With PET-OMat-S (machine-learned potential), we obtain for RbK₃In₄Sb₄H₄ [R3m] a mean atomic volume of 30.5 Å³ per atom.

Calculations on SrPb2Se3 [Immm] with r²SCAN yield a mean atomic volume of 30.1 Å³ per atom.